Simulation summary

a free-standing (001) film of 6 cation layers cut from polar orthorhombic (Pca21) HfO2, polar axis c, 1×2 cell, with 2 × (OH⁻ added on the positive face and H⁺ added on the negative face), doped with 1 Nb for Hf and 1 N for O per 52 Å² cell, dopants in the outermost cation layer at the polarization's negative face / LDA on r2SCAN+rVV10 geometries (remark: not checked against measurements) / Nb solution energy with monoclinic NbON as source and monoclinic HfO₂ as sink: -0.607 eV per Nb